Computed values

crystal	space group	system	functional	result
Fe4As4SbP3	Cm, #8	-	PBEsol+DMFT	maximum dynamically screened moment of a d shell in the paramagnetic state 0.293 μB; maximum equal-time d-shell moment 1.644 μB
Cr5MgSe8	I-4m2, #119	substitutional molybdenum on the chromium site (4-fold site), 1 in every 10 substituted	PBEsol+DMFT	maximum dynamically screened moment of a d shell in the paramagnetic state 4.503 μB; maximum equal-time d-shell moment 4.565 μB
MoHfGe (0 0 1)	Pnma, #62	film 8.3 angstroms in thickness	PBEsol+DMFT	maximum dynamically screened moment of a d shell in the paramagnetic state 0.130 μB; maximum equal-time d-shell moment 1.788 μB; quasi-particle mass in units of the bare band mass 1.070
AlFeMnMo (1 1 0)	F-43m, #216	film 6.1 angstroms in thickness	PBEsol+DMFT	maximum dynamically screened moment of a d shell in the paramagnetic state 2.661 μB; maximum equal-time d-shell moment 3.065 μB